Calculated properties

As1 Co1 O4 (C2/m) by HSE06 hybrid DFT -> computed monolayer bandgap Eg 4.43 eV
(-212)-oriented Ge7 Si25 surface (P1), outermost layer Ge2Si14, subsurface Ge5Si11 by r2SCAN meta-GGA -> work function φ 4.84 eV
(110)-oriented C10H12Br4N2Pb surface (C2/m), outermost layer PbBr2, subsurface 2 H by r2SCAN+rVV10 -> tensile surface stress τ averaged over in-plane directions -0.1 N/m
(001)-oriented Bi2 Fe1 O8 Sb1 surface (Cmmm), outermost layer half a plane of FeO2, subsurface Bi by r2SCAN meta-GGA -> work function φ 5.79 eV